r2SCAN, from the Fermi surface run on Nb7O12F9 (R-3, rhombohedral) finished: mean plasma energy ħω_p = 1.03 eV
r2SCAN, from the Fermi surface run on Pd5InAs (P4/mmm, tetragonal) finished: mean plasma energy ħω_p = 3.28 eV
r2SCAN+rVV10, from the Fermi surface run on Sc2AsTe (P63/mmc) finished: mean plasma energy ħω_p = 3.29 eV
r2SCAN, from the Fermi surface run on AgZn2Al (R-3m, rhombohedral) finished: mean plasma energy ħω_p = 8.20 eV
r2SCAN, from the Fermi surface run on Ta4O7F5 (C2/m, monoclinic) finished: mean plasma energy ħω_p = 2.63 eV
r2SCAN+rVV10, from the Fermi surface run on CsSn2Cl6 (Fm-3m, cubic) finished: mean plasma energy ħω_p = 2.83 eV
r2SCAN, from the Fermi surface run on Cu5Zn4Al (P4/m, tetragonal) finished: mean plasma energy ħω_p = 8.25 eV
r2SCAN+rVV10, from the Fermi surface run on Ba3As (C2/m, monoclinic) finished: mean plasma energy ħω_p = 0.50 eV